First-principles data

GaBPSb in P3m1, +1.5% biaxial strain in the (0001) plane / GGA-PBEsol (remark: doubtful) / mean biaxial stress (tension positive): 3.177 GPa
zinc-blende ZnSe in F-43m, +1.6% biaxial strain in the (001) plane / GGA-PBE (remark: doubtful) / mean biaxial stress (tension positive): 1.134 GPa
B2 MgAg in Pm-3m, +1.5% biaxial strain in the (001) plane / LDA (remark: doubtful: the k-mesh, or the interpolation on it, may be too coarse) / mean biaxial stress (tension positive): 1.294 GPa
delafossite copper aluminum oxide in R-3m, +0.5% biaxial strain in the (0001) plane / GGA-PBEsol (remark: doubtful) / mean biaxial stress (tension positive): 1.984 GPa
sphalerite (zinc sulfide), +1.5% biaxial strain in the (001) plane / GGA-PBEsol (remark: doubtful) / mean biaxial stress (tension positive): 1.111 GPa